Computed values

Crystal, Space group, Case, Functional, Remark, Result
Ag2AsSe3, "Imm2, No. 44", -, r2SCAN+SOC, -, calculated band-gap energy 0.00 eV
monoclinic aluminum orthoniobate, -, "substitutional Ga impurity at the Al site, 16.7% Ga doping", HSE06, -, a-axis lattice constant 12.17 Å; lattice parameter b 3.767 Å; lattice parameter c 6.481 Å; average distance from the dopant site to its 6 nearest neighbors 1.971 Å; per-atom volume change ΔV/V_0 1.024 %
barium bismuth niobium oxide (Ba2BiNbO6), "R3, No. 146", "neutral Ba vacancy (site 1 of 2), supercell size: 30 atoms", r2SCAN, "doubtful: the moment doesn't fit the electron count, so bands are partly filled on this k-mesh", net μ_spin per cell 0.875 μ_B; maximum local spin moment 0.097 μ_B
Lu3TeSe2H3, "R32, No. 155", -, r2SCAN, -, ρ_calc 9.062 g/cm3; avg. NN distance r_NN 2.427 Å; a-axis lattice constant 6.602 Å; lattice parameter c 11.85 Å; mean bond length at the Te site for 12-fold coordination 2.966 Å; mean bond length at the Se site for 12-fold coordination 2.952 Å
Nb2La2O5S2, "I4/mmm, No. 139", "neutral S vacancy, supercell size: 33 atoms", r2SCAN+SOC, -, density of states within about 0.4 eV of the Fermi energy 0.339 states/eV per atom
sodium thallium niobium oxide (Na2TlNbO4), "I-42m, No. 121", "(100) surface plane, slab thickness = 11.8 Å", PBEsol, -, surface energy per unit area 0.48 J m-2
Mo3GeSi5, "Imm2, No. 44", -, LDA, doubtful: it includes the strain energy of another functional's geometry, formation energy from the elements -0.46 eV atom⁻¹
ordered Hf0.8Ti0.2N, "I4/m, No. 87", "(100) surface plane, slab thickness = 10.6 Å", PBEsol, -, density of states within about 0.2 eV of the Fermi energy 0.373 states/eV per atom
Nb-Ag-In compound NbAgIn2, "P4/mmm, No. 123", "neutral Nb interstitial, supercell size: 32 atoms", MS-B86bl, -, density of states within about 0.4 eV of the Fermi energy 0.445 states/eV per atom
ordered Zr0.5Ti0.5Se3, "P-1, No. 2", -, rev-vdW-DF2, -, density of states within about 0.4 eV of the Fermi energy 0.181 states/eV per atom; ΔH_mix relative to ZrSe3 (P21/m) and TiSe3 (P21/m) 9.708 meV atom⁻¹
strontium ruthenium phosphide (SrRu2P2), "I4/mmm, No. 139", "neutral B at an interstitial site, supercell size: 25 atoms", HSE06, -, density of states within about 0.4 eV of the Fermi energy 0.235 states/eV per atom
Zn2Cd3SeTe4, "Imm2, No. 44", -, r2SCAN, -, harmonic average of the effective mass of holes over crystal directions 0.228 mₑ
Ca-Ga compound Ca5Ga, "P4/mmm, No. 123", -, PBEsol, -, density of states within about 0.2 eV of the Fermi energy 0.963 states/eV per atom
La-Pt-Pd-Ga compound LaPtPdGa2, "Cmme, No. 67", "substitutional Fe impurity at the Pt site, site fraction 1/6", PBEsol, -, substitution energy 2.26 eV
Cd2Si2P3As, "C2, No. 5", -, PBEsol, -, formation energy from the elements -0.17 eV atom⁻¹
ordered Ga0.5Al0.5Sb, "Pca21, No. 29", "(110) surface plane, slab thickness = 10.6 Å", PBEsol, -, ionisation energy 4.33 eV
Ni-In-Sn compound Ni8InSn2, "Immm, No. 71", "(001) surface plane, slab thickness = 10.9 Å", r2SCAN, -, avg. NN distance r_NN 2.507 Å; slab thickness between the outermost nuclei 9.184 Å; shortest interatomic distance d_min 2.480 Å
La3TiSb5, P63/mcm, "As substituting for Sb (8-fold site), 1 in 20", r2SCAN, -, density of states within about 0.4 eV of the Fermi energy 0.317 states/eV per atom
Sr2Ni4MgZn5, Cmmm, -, BLYP, -, density of states within about 0.4 eV of the Fermi energy 0.537 states/eV per atom; ΔH_mix relative to SrNi2Zn3 (P6/mmm) and SrNi2Mg3 (P6/mmm) -6.357 meV atom⁻¹
lutetium tin chloride (Lu2SnCl2), "P-3m1, No. 164", -, r2SCAN, -, density of states within about 0.2 eV of the Fermi energy 0.155 states/eV per atom
Pd-Cu compound Pd4Cu5, "Immm, No. 71", "(001) surface plane, slab thickness = 10.6 Å", MEAM (force field), -, surface energy per unit area 1.77 J m-2
ScTeSe, Cmcm, "P substituting for Te, 8.33% P", HISS, -, density of states within about 0.4 eV of the Fermi energy 0.089 states/eV per atom
BiSrBS4, "C2/m, No. 12", "(110) surface plane, slab thickness = 11.2 Å", HSE06, -, conduction band minimum below the vacuum level 3.16 eV
CoPt4Ni3Si8, Pm, "Zn substituting for Pt (site 1 of 4), 1 in 8", r2SCAN+rVV10, -, density of states within about 0.4 eV of the Fermi energy 0.266 states/eV per atom